Computed values

r2SCAN+rVV10 run on vacuum-separated HfO2 (111) slab containing 5 cation planes and constructed from the nonpolar orthorhombic structure (space group Pbcn), clean surfaces, biaxial strain ε = -1.5%, indices of the 4.9 × 5.7 × 5.2 Å bulk cell (remark: not checked against measurements; it may have no barrier to the lower form; only metastable) finished: modulus of the in-plane polar displacement uIP (cations relative to anions, slab centre) = 0.084 Å, absolute value of the out-of-plane polar displacement u_OOP (cations relative to anions, slab centre) = 0.000 Å